At the DFT (PBEsol) level, tetragonal Pd<sub>2</sub>AgGe [P4/mmm] shows a ΔH<sub>f</sub> of -0.24 eV per atom.
At the DFT (PBEsol) level, CuCr4AlSe8 [F-43m] (-2% uniaxial strain along [110]) shows a cell volume per atom of 19.8 Å^3/atom.
At the MACE-MPA-0 (machine-learned potential) level, orthorhombic Ni<sub>3</sub>HgAlGa [Pmmm] (+0.5% biaxial strain parallel to (001)) shows an E<sub>strain</sub> of 0.256 meV/atom and a mean in-plane stress (negative in compression) of 0.602 GPa.
At the r2SCAN meta-GGA level, trigonal ScGaN<sub>2</sub> [P-3m1] (fixed InGaN<sub>2</sub> cell) shows a harmonic mean of the directional hole effective masses of 0.588 m_e and a median optical excitation energy of 5.564 eV.
At the rev-vdW-DF2 level, monoclinic ZrSeTe [Cm] shows a cell volume per atom of 27.8 Å^3/atom.
According to PET-OMat-S (machine-learned potential), Au3GaTe4 [I-42m] has a Voigt–Reuss–Hill shear modulus of 14.62 GPa, a VRH-averaged elastic modulus E of 39.86 GPa, an elastic tensor component C<sub>11</sub> of 59.76 GPa, an elastic tensor component C<sub>12</sub> of 42.61 GPa, an elastic tensor component C<sub>13</sub> of 42.49 GPa and an elastic tensor component C<sub>33</sub> of 62.38 GPa.
According to PET-OMat-S (machine-learned potential), cubic VCo [Pm-3m] ([111] axis strained uniaxially by -1.5%) has a cell volume per atom of 12.1 Å^3/atom.
According to DFT-LDA, tetragonal Ag<sub>3</sub>BiSe<sub>4</sub> [I-42m] has a cell volume per atom of 26.4 Å^3/atom.